Simulation summary

## non-crystalline InGaZnO4, In atom (with a share of the trapped electrons; neighbours O at 2.15, 2.17, 2.27 and 2.35 Å; nearest metal Zn at 2.69 Å; 3.96 Å from the defect) at interstitial H (charge -1; as a hydroxyl; nearest metals Ga at 2.3 Å, Ga at 2.4 Å, Ga at 2.7 Å, Zn at 2.7 Å and Zn at 2.7 Å)
LAK on r²SCAN geometries results
remark: such values missed their lab check, which had only other elements; a learned potential made the glass; the structure isn't a minimum in HSE06; it may ionize in a larger cell; metals trap two of the electrons, and in HSE06 such forms are almost never as stable as charge +1; includes a lasting rearrangement of the glass
¹¹⁵In C_Q: -250 MHz
asymmetry parameter η of the electric field gradient tensor: 0.69